Calculated properties

Q: What does RPBE//r²SCAN+rVV10 give for the reaction Ga(C2H5)3* → Ga vacancy + Ga(C2H5)3(g) at a top Ga atom (originally bonded to 5 F) on fivefold site on the (01-12) surface of GaF$_{3}$ (2.01 nm² cell) (remark: not checked against measurements; a state may be metastable)?
A: The desorption energy of the etching product is 0.93 eV.